Si-rich a-SiN:H with 13 at.% H (Si$_{52}$N$_{56}$H$_{16}$ model), reaction Si-N + HBr → Si-Br + H-N of one molecule with one Si-N bond, at one 1.75 Å bond picked as typical, with the attacked Si bonded to 1 H and 3 N, and the leaving N to 3 Si at angles of 108° and 133° to the bond, in the product; r2SCAN+rVV10 (remark: the glass is a bond-switching model); Bader charge on Si at the site of attack: 2.90 e; Bader charge on the leaving N atom: -1.97 e; net Bader charge on the reacting molecule's Br: -0.70 e; partial charge (Bader) on the transferred H: 0.43 e
amorphous Ga-Zn oxide (Ga:Zn = 1:5), O atom (neighbours Ga at 1.83 Å (which has 3 O), Zn at 1.95 Å (4 O), Zn at 1.99 Å (4 O); 2.48 Å from the defect) at an O vacancy holding one H (charge 0; as H on metal; the missing O was bonded to 1 Ga and 2 Zn; nearest metals Zn at 1.8 Å, Zn at 2.1 Å, Zn at 2.7 Å, Ga at 2.7 Å and Zn at 2.8 Å); HSE06 on r2SCAN geometries (remark: not checked against measurements; a learned potential made the glass; this form is never the stable one in HSE06); isotropic ¹⁷O hyperfine constant a$_{iso}$: -83.0 MHz; ¹⁷O hyperfine principal value (smallest in magnitude): -60.0 MHz; ¹⁷O hyperfine principal value (intermediate in magnitude): -60.0 MHz; ¹⁷O HFC tensor principal value of greatest magnitude: -128 MHz